Computed values

We ran PBEsol+D3(BJ) on tetradymite (Bi2STe2) (sheared by +6.75% between the [1-100] and [0001] axes) and found that its strain-induced change in total energy is 13.79 meV per atom and its τ is 1.734 GPa.